CHC* + O* → C2* + OH* on Mo(111) by harmonic transition-state theory on rev-vdW-DF2 (remark: this method missed its lab check on barriers) => log10 of the forward rate constant in s⁻¹ (200 °C, per site at unit coverages) 3.8, log10 of the forward rate constant in s⁻¹ (300 °C, per site at unit coverages) 5.4, log10 of the forward rate constant in s⁻¹ (400 °C, per site at unit coverages) 6.5, log10 of the backward rate constant in s⁻¹ (300 °C, per site at unit coverages) 7.9
reaction MoH2Cp2* + H* → MoHCp2* + H2* on Si-terminated hexagonal MoSi2(10-11) by harmonic transition-state theory on optB88-vdW//rev-vdW-DF2 (remark: the same calculation in rev-vdW-DF2 missed its lab check on barriers) => log10 of the forward rate constant in s⁻¹ (200 °C, per site at unit coverages) 2.9, log10 of the forward rate constant in s⁻¹ (300 °C, per site at unit coverages) 4.6, log10 of the forward rate constant in s⁻¹ (400 °C, per site at unit coverages) 5.8
the reaction CH2N* → HCN* + H* on Si/Ti-terminated C54-TiSi2(131) (axes a < b < c) by harmonic transition-state theory on rev-vdW-DF2 (remark: this method missed its lab check on barriers) => log10 of the forward rate constant in s⁻¹ (200 °C) 1.9, log10 of the forward rate constant in s⁻¹ (300 °C) 3.8, log10 of the forward rate constant in s⁻¹ (400 °C) 5.2
the reaction SiH2OC(CH3)(CHC(CH3)(O))* → SiHOC(CH3)(CHC(CH3)(O))* + H* on Ni/Si-terminated NiSi(010) (axes b < a < c) by harmonic transition-state theory on r2SCAN+rVV10//rev-vdW-DF2 (remark: the same calculation in rev-vdW-DF2 missed its lab check on barriers) => log10 of the forward rate constant in s⁻¹ (200 °C) 12.3, log10 of the forward rate constant in s⁻¹ (300 °C) 12.5, log10 of the forward rate constant in s⁻¹ (400 °C) 12.6, log10 of the backward rate constant in s⁻¹ (300 °C, per site at unit coverages) 11.8
CHNH* → CNH* + H* on the Al-terminated RuAl(100) surface by harmonic transition-state theory on optB88-vdW//rev-vdW-DF2 (remark: the same calculation in rev-vdW-DF2 missed its lab check on barriers) => log10 of the forward rate constant in s⁻¹ (200 °C) 2.4, log10 of the forward rate constant in s⁻¹ (300 °C) 4.2, log10 of the forward rate constant in s⁻¹ (400 °C) 5.5, log10 of the backward rate constant in s⁻¹ (300 °C, per site at unit coverages) 9.3
CH3C(CH3)NC(CH3)N(ads) → CH3C(CH3)N(ads) + CH3CN(ads) on mixed-terminated (Co/Si) CoSi(100) by harmonic transition-state theory on optB88-vdW//rev-vdW-DF2 (remark: the same calculation in rev-vdW-DF2 missed its lab check on barriers) => log10 of the forward rate constant in s⁻¹ (200 °C) 6.9, log10 of the forward rate constant in s⁻¹ (300 °C) 7.9, log10 of the forward rate constant in s⁻¹ (400 °C) 8.6, log10 of the backward rate constant in s⁻¹ (300 °C, per site at unit coverages) 2.8
ligand dissociation step (cyclo[C(CH2)CHCHCHCH])Rh(CHD)(ad) → cyclo[C(CH2)CHCHCHCH](ad) + Rh(CHD)(ad) on the (211) facet of Rh, chd: 1,3-cyclohexadiene by harmonic transition-state theory on optB88-vdW//rev-vdW-DF2 (remark: the same calculation in rev-vdW-DF2 missed its lab check on barriers; a bond is so stretched that an adsorbate may be little more than its pieces; no saddle, as the path falls straight to the products) => log10 of the forward rate constant in s⁻¹ (200 °C) 11.8, log10 of the forward rate constant in s⁻¹ (300 °C) 12.0, log10 of the forward rate constant in s⁻¹ (400 °C) 12.1
SiH2* → SiH* + H* on the Si-terminated CoSi2(111) surface by harmonic transition-state theory on RPBE//rev-vdW-DF2 => log10 of the forward rate constant in s⁻¹ (200 °C) 3.6, log10 of the forward rate constant in s⁻¹ (300 °C) 5.2, log10 of the forward rate constant in s⁻¹ (400 °C) 6.3, log10 of the backward rate constant in s⁻¹ (300 °C, per site at unit coverages) 1.9